According to GGA-PBEsol, Cu4 Ni1 Sr1 (P-6m2) has an average volume per atom of 15.0 Å³/atom.
According to r²SCAN, Cu1 Ti7 (I4/mmm) has an average volume per atom of 16.5 Å³/atom.
At the sX-LDA level, Ca1 Fe1 Sc2 Se6 (R-3) shows a calculated E_gap of 0.00 eV.
At the SCAN level, IrCoCu2Al6 (P3m1) (+6.75% shear strain between [0001] and [1-100]) shows an electronic density of states near the Fermi level (within about 0.2 eV) of 0.250 states/eV per atom.